Y$_{3}$ScGeBiTe$_{2}$ (Pm, No. 6) by DFT-HSE06 -> volume 27.9 Å³ per atom
CaLaSe2 (P4/mmm), -1.5% biaxial strain in the (001) plane by r2SCAN+SOC -> volume 26.8 Å³ per atom